First-principles data

compound; space group; system; theory; remark; result
MeOH adsorbed on bare α-Al2O3(1-102); -; associative (non-dissociative) adsorption at 0.82 nm⁻²; HSE06-D3//r²SCAN+rVV10; -; adsorbate binding energy E_b (more negative = stronger binding) -1.73 eV
amorphous In-Ga-Zn oxide (In:Ga:Zn = 2:1:2); -; "Zn atom (neighbours O at 1.93, 1.96 and 2.05 Å; H at 1.64 Å; nearest metal In at 2.91 Å; 1.64 Å from the defect) at an O vacancy holding two H (charge 0; as two H on metals; the missing O was bonded to 3 In and 1 Zn; nearest metals In at 2.0 Å, Zn at 2.1 Å, In at 2.2 Å, In at 2.3 Å and Zn at 3.6 Å)"; LAK ΔSCF on r²SCAN geometries; "not checked against measurements; a learned potential made the glass"; Zn 2p XPS binding energy shift vs. the mean over Zn atoms in the defect-free film 0.28 eV
zinc-blende gallium arsenide; -; magnesium–hydrogen complex (Mg_Ga–Hᵢ), charge 0, Cs symmetry, local vibrational mode: the highest of 5, mainly a stretch of As-H; PBEsol at r²SCAN's lattice; "the cell may be too small; rough, as the stretch pulls hard on its neighbours"; vibrational wavenumber in the harmonic approximation using a cell with 64 sites and a single k point 1903 cm⁻¹
amorphous In-Zn mixed oxide with a molar In-to-Zn ratio of 5:1; -; quenched structure 4, no defects; HSE06 ΔSCF on r²SCAN geometries; "such values missed their lab check; a learned potential made the glass"; "shift in the average binding-energy separation (O 1s minus In 3d) with respect to crystalline In₂O₃ -0.19 eV; shift in the average binding-energy separation (O 1s minus Zn 2p) with respect to crystalline ZnO -0.48 eV"
an extra Ge atom in amorphous In2O3; -; charge +4, Fermi level at mid-gap, mean over cells' lowest sites; PBEsol on r²SCAN geometries; "not checked against measurements; a learned potential made the glass"; "formation energy in the Ge-rich limit (bulk Ge reference) -4.87 eV; E_sol (ref. free Ge atom) -9.02 eV"
Mg at the Σ3 (111)[1-10] symmetric tilt grain boundary in bcc W; -; one solute atom per 0.70 nm²; DFT-r2SCAN; not checked against measurements; segregation energy to the free surface, referenced to a substitutional solute in bulk W, most favourable site on either fracture surface (negative favours segregation) -2.35 eV
amorphous In-Ga mixed oxide with a molar In-to-Ga ratio of 2:1; -; "In atom (bonded to 6 O; 3.52 Å from the defect) at an O vacancy holding two H (charge 0; as two H on metals; the missing O was bonded to 2 In and 2 Ga; nearest metals Ga at 2.0 Å, Ga at 2.0 Å, In at 2.6 Å, In at 2.6 Å and Ga at 3.5 Å)"; DFT-r2SCAN; "not checked against measurements; a learned potential made the glass; with the core hole its sign may differ"; "initial-state In 1s core-level binding energy shift relative to the In average in the defect-free film -0.10 eV; initial-state indium 1s core-electron binding energy minus that of the same atom without the defect -0.14 eV"
molybdenum; Im3̄m, No. 229; random substitution of molybdenum by palladium, c = 12.0/100 per lattice site, no phonons, direction-averaged; PBEsol + Kubo-Greenwood; -; "residual resistivity ρ_0 56.3 μΩ cm; residual resistivity per unit defect concentration 4.7 μΩ cm per % of sites"
the transition state for diffusion of F into the Si-terminated C49-TiSi2(021) surface; -; axes a < c < b, 1.2 F atoms/nm², between its most stable site up to 2.37 Å deep and that 2.37 to 4.73 Å deep; rev-vdW-DF2; the real surface would probably be partly covered by its own adatoms; "maximum relaxation distance of any host atom 0.78 Å; host-lattice distortion energy E_dist 2.14 eV"
hydroxylated monoclinic HfO2(-111), with 2.3 terminal OH, 2.3 bridging OH and 2.3 H2O per nm²; -; "C atom (in C5HF6O2; bonded to 3 F and C; one of 2 alike) of reacted hexafluoroacetylacetone (enol) (split into C5HF6O2 (on Hf) and H (on O)), coverage 0.76 per nm²"; r²SCAN ΔSCF on r²SCAN+rVV10 geometries; "not checked against measurements; other products may be lower"; "core-level shift of C 1s with respect to the C bonded to 3 F and C in gaseous hexafluoroacetylacetone, averaged over 2 such atoms -1.57 eV; initial-state part of the C 1s shift (relative to C bonded to 3 F and C in gaseous Hhfac, a mean over 2 such atoms) -0.56 eV; final-state (screening) part of the C 1s shift (relative to C bonded to 3 F and C in gaseous Hhfac, a mean over 2 such atoms) -1.01 eV"
Co solute at the fcc Ir Σ5 (001) twist boundary; -; occupying Ir lattice sites, 1.35 solutes per nm²; DFT (LDA); the functionals differ on the solute's moment; Co solute magnetic moment 0.67 μ_B
AlP (F-43m) with C on 1.56% of the Al sites (3.8×10²⁰ cm⁻³); -; periodic array of neutral dopants, at the undoped r2SCAN lattice, no spin-orbit coupling; LAK on r²SCAN geometries; not checked against measurements; computed energy gap of the pure host crystal 2.398 eV
gaseous Se(SMe)2; -; name: bis(methanethiolato)selenium; binary-encounter-Bethe (BEB) theory on Hartree-Fock orbitals with an ωB97M-V threshold; this method missed its lab check; peak electron-impact TICS 17.2 Å²
reaction Ni(tmeda)Cl2* → Ni(CH3N(CH2)CH2CH2N(CH3)CH3)Cl2* + H* on Al/Ni-terminated NiAl(110) precovered with 11.0 H per nm²; -; 1.64 nm² cell, tmeda: tetramethylethylenediamine; harmonic transition-state theory on optB88-vdW//rev-vdW-DF2; "the same calculation in rev-vdW-DF2 missed its lab check on clean surfaces' barriers; may be too fast, as any rise to the separated fragments isn't counted"; "log10 of the forward rate constant in s⁻¹ at 200 °C -4.6; log10 of the forward rate constant in s⁻¹ at 300 °C -1.7; log10 of the forward rate constant in s⁻¹ at 400 °C 0.4"
beta-Si₃N₄ (0001) surface bearing 6.0 NH₂ and 6.0 NH per nm²; -; "etch step (*N)2SiF2 + HF(g) → (*N)SiF3 + *NH (HF breaking the Si-N back bond; once the site has reacted with 1 HF; the site also has a dative bond to *NH2), lateral cell area of 1.50 nm²"; RPBE//r²SCAN+rVV10; "r2SCAN+rVV10 missed its lab check on barriers; a higher saddle may lie on the way"; "barrier height measured from the adsorbed state 1.57 eV; TS energy relative to separated reactants 1.02 eV; reverse barrier 1.48 eV"
reaction Ru(C2H5)Cp(CO)2* + O* → Ru(C2H4)Cp(CO)2* + OH* on Ru(0001); -; -; harmonic transition-state theory on optB88-vdW//rev-vdW-DF2; "the same calculation in rev-vdW-DF2 missed its lab check on barriers; a ligand is bound by another atom than usual; an adsorbate's ring lies on the surface, and has nearly left its metal"; log10 of the reverse rate constant in s⁻¹ at 300 °C, per site at unit coverages -8.6
OH-terminated α-cristobalite SiO₂(101) bearing 4.9 single Si–OH groups per square nanometer; -; "surface O atom (bonded to H and Si, and to In of the adsorbate; donating an H bond to O; 0.1 Å below the adsorbate-free surface's top heavy atom) beside the adsorbed product of the step O-InMe2* + NH3 → O-InMe(NH2)* + CH4 (earlier: InMe3 binds at O-H and loses Me as CH4), adsorption density 0.61 nm⁻²"; r²SCAN ΔSCF on r²SCAN+rVV10 geometries; "its lab check passed, but had no case like this; the product may have lower forms"; "O 1s core ionization energy (relative to the vacuum level of the surface with no adsorbate, calibrated using one experimental peak) 539.30 eV; O 1s chemical shift referenced to the substrate's own O 1s line 1.32 eV; O 1s XPS shift due to initial-state effects, measured from the substrate's own peak 1.23 eV; core-hole screening contribution to the O 1s BE shift relative to the substrate signal 0.09 eV"
amorphous In-Zn oxide (In:Zn = 1:2); -; "O atom (bonded to 2 In and 2 Zn; to 2 In and 3 Zn without the defect; 4.00 Å from the defect) at an O vacancy with one H 2.6 Å away (charge -1; as H on metal; the missing O was bonded to 2 In and 1 Zn; the metals nearest to the vacant site are Zn at 1.7 Å, In at 1.7 Å, In at 1.9 Å, In at 3.2 Å and Zn at 3.7 Å)"; DFT-r2SCAN; "such values missed their lab check; a learned potential made the glass; metals trap two of the electrons, and in HSE06 such forms are almost never as stable as charge +1"; "nuclear quadrupole coupling constant C_Q of ¹⁷O 2.22 MHz; asymmetry parameter η of the electric field gradient tensor 0.60"
4H-silicon carbide; P6₃mc, No. 186; arsenic–boron complex (AsSi–BC), global-minimum configuration found for each charge state; DD-r²SCAN; "its two charges lie on unlike sites or axes; not checked against measurements"; "charge-state transition level (0/+) referenced to the VBM 0.31 eV; rate of change with pressure of E_T − E_V for the (+1/0) level 2 meV/GPa; linear pressure coefficient of E_CBM − ε(+1/0) 2 meV/GPa"
O-doped AlN (P63mc, 6.25% of N sites substituted, 3.0×10²¹ cm⁻³); -; periodic neutral impurities, r2SCAN lattice of the undoped host, spin-orbit coupling neglected; DFT-r2SCAN; not checked against measurements; "penetration of the Fermi level into the rigid conduction band of the undoped host filled with as many electrons 1.004 eV; DOS at the Fermi level in the rigid-band approximation (undoped host, same electron density) 1.4e+22 per eV per cm³"
beta-gallium oxide; C2/m, No. 12; calcium–titanium complex (CaGa–TiGa), global-minimum configuration found for each charge state; DD-r²SCAN; not checked against measurements; "charge-state transition level (0/+) referenced to the VBM 1.25 eV; rate of change with pressure of E_T − E_V for the (+1/0) level -6 meV/GPa; linear pressure coefficient of E_CBM − ε(+1/0) 51 meV/GPa"
zinc-blende CdTe; F-43m; As on Cd's site; DD-RSH-CAM; a lower state may be missing; "zero-phonon line for hole capture in charge state 0 1.43 eV; relaxation energy for hole capture in charge state 0 0.80 eV; mean phonon energy ħω for hole capture at q = 0 11 meV; lower bound on the Huang–Rhys factor S for hole capture in charge state 0 70.6; classical energy barrier for hole capture by multiphonon emission at charge 0 0.12 eV; emission maximum assuming radiative hole capture by a center of charge 0 0.63 eV"
gaseous BCpMe2; -; name: (cyclopentadienyl)dimethylborane; PBE0-D3(BJ)//ωB97X-D3(BJ); not checked against measurements; "VIE 8.26 eV; adiabatic ionization potential 7.90 eV; adiabatic electron affinity (AEA) 0.20 eV; E(neutral) − E(anion) at the anion's equilibrium geometry 0.75 eV"
bare GaN(10-10); -; ordered monolayer of the phosphonic acid C6H6F9O3P (R-PO(OH)2 → RPO3H* + H*, R = 1H,1H,2H,2H-perfluorohexyl, H* on a surface anion), 2.03 molecules per nm², 1 per cell; rev-vdW-DF2; "this kind of calculation missed its lab check; protons moved, so the layer isn't quite the equation's product"; monolayer thickness (top atom of the uncoated surface to top atom of the molecules, excluding H) 7.5 Å